Task: estimate the r2SCAN meta-GGA result for BaPt2Zn2 in I4/mmm, no. 139 (remark: without LO-TO splitting).
Answer: highest-frequency Γ mode without LO–TO splitting 169 cm-1

Q: What does PET-OMat-S (machine-learned potential) give for YRhP in P-62m, no. 189?
A: The bulk modulus B is 132 GPa.

Q: What does HSE06 hybrid DFT give for FePt2Pd in P4/mmm, no. 123 (remark: not the ground state)?
A: The DOS near E_F (about ±0.2 eV) is 0.495 states/eV per atom, the near-E_F spin polarization is -40.15 %, the isotropic shear modulus μ (Hill approximation) is 56.15 GPa, the Hill Young's modulus E_H is 154.9 GPa, the C11 is 276.4 GPa and the C12 is 196.5 GPa.

Q: What does DD-r2SCANH give for BeCd3S2Se2 in R3m, no. 160 (on the lattice of BeZn3S2Se2)?
A: The calculated smallest direct gap is 2.955 eV.

Q: What does r2SCAN meta-GGA give for InGaN2 in R3m, no. 160 (+2% biaxial strain in the (0001) plane)?
A: The cell parameter a is 3.427 angstrom, the c-axis length is 16.41 angstrom, the crystallographic density D_x is 6.344 g cm⁻³, the mean nearest-neighbour distance is 2.011 angstrom, the minimum first-shell distance around Ga is 1.927 angstrom and the longest Ga–neighbour distance in the first coordination sphere is 2.062 angstrom.

Task: estimate the HSE06 hybrid DFT result for aluminium diboride in P6/mmm, no. 191 (+1.2% uniaxial strain along [11-20]).
Answer: volume per atom 8.5 Å3/atom

Q: What does SevenNet-l3i5 (machine-learned potential) give for W3Rh2Pt in P3m1, no. 156?
A: The lowest optical phonon frequency at Γ (imaginary shown as negative) is 37.54 cm-1.

When SnS2 (CdI2 type (C6), P-3m1) is measured, the smallest direct gap is 2.88 eV (direct transition, optical absorption).
Task: estimate the SCAN result for 4H-stannic sulfide.
Answer: calculated smallest direct gap 1.957 eV

Task: estimate the B1WC result for TiRuAl2 in F-43m, no. 216 (at 4 GPa).
Answer: volume per atom 13.7 Å3/atom

Q: What does DFT (PBEsol) give for TlAuI2 in C2/m, no. 12 (+1% uniaxial strain along [001])?
A: The strain energy is 0.130 meV per atom and the applied uniaxial stress (σ > 0 for tension) is 0.110 GPa.

Task: estimate the LMBJ result for MgHg2Se2Te in Cm, no. 8.
Answer: electron effective mass 0.12 m0

Q: What does PBEsol+SOC give for MnCo3Ga4 in P4/mmm (+3% uniaxial strain along [001], other dimensions held)?
A: The net magnetic moment μ is 0.28 μB per atom.

Task: estimate the DFT (PBEsol) result for HgPb4S5 in R-3m, no. 166.
Answer: volume per atom 24.5 Å3/atom

Q: What does PET-MAD-S 1.6+D3(BJ) (machine-learned potential) give for KLiMgTe2 in I-4m2?
A: The lowest optical phonon frequency at Γ (imaginary shown as negative) is 70.07 cm-1.

Q: What does DFT-LDA give for Nb2Pb in I4/mmm?
A: The volume per atom is 19.2 Å3/atom.

Task: estimate the r2SCAN meta-GGA result for Rb2Na2TiTe4 in C222 (remark: without LO-TO splitting).
Answer: highest-frequency Γ mode without LO–TO splitting 288 cm-1